Simulation summary

cesium lithium magnesium sulfide CsLiMgS$_{2}$ (space group I$\bar{4}$m2, #119); SCAN+rVV10 (remark: doubtful: it includes the strain energy of another functional's geometry); formation energy from the elements: -1.66 eV/atom
europium iridium silicide EuIr$_{2}$Si$_{2}$ (space group I4/mmm, #139); SevenNet-l3i5 (machine-learned potential); formation energy from the elements: -0.97 eV/atom
lanthanum gallium silicide La$_{2}$GaSi$_{5}$ (space group Amm2, #38); optB88-vdW (remark: doubtful: it includes the strain energy of another functional's geometry); formation energy from the elements: -0.38 eV/atom
Ba-Pt-Ag compound Ba$_{4}$PtAg$_{2}$ (space group C2/m, #12); DFT-PBEsol; formation energy from the elements: -0.37 eV/atom
WMoSeTe$_{3}$ (space group Pm, #6); DFT (LDA) (remark: doubtful: it includes the strain energy of another functional's geometry); formation energy from the elements: -0.27 eV/atom
magnesium manganese iodide Mg$_{2}$MnI$_{6}$ (space group P$\bar{3}$1m, #162); DFT-r2SCAN (remark: doubtful: it includes the strain energy of another functional's geometry); formation energy from the elements: -1.25 eV/atom
PdSeICl (space group P$\bar{1}$, #2), atomically thin sheet, layer count 1; SCAN+rVV10 (remark: doubtful: it includes the strain energy of another functional's geometry); formation energy from the elements: -0.44 eV/atom
hafnium palladium silicide HfPdSi (space group Pnma, #62); SevenNet-0 (machine-learned potential); formation energy from the elements: -0.96 eV/atom
Ba$_{4}$ZrTa$_{2}$RuO$_{12}$ (space group R$\bar{3}$m, #166); BEEF-vdW (remark: doubtful: it includes the strain energy of another functional's geometry); formation energy from the elements: -2.88 eV/atom
vanadium tungsten cobalt germanide VWCo$_{2}$Ge$_{2}$ (space group Pmn2$_{1}$, #31); BLYP (remark: doubtful: it includes the strain energy of another functional's geometry); formation energy from the elements: 0.04 eV/atom
hafnium nickel bismuth antimonide Hf$_{4}$Ni$_{4}$Bi$_{3}$Sb (space group Fmm2, #42); r2SCAN+D3(BJ); formation energy from the elements: -0.40 eV/atom
AgF2 (space group Pbcn); AM05 (remark: doubtful: it includes the strain energy of another functional's geometry); formation energy from the elements: -1.07 eV/atom; vs measured: AgF2 (Pbca): formation enthalpy -364.9 kJ/mol (298 K)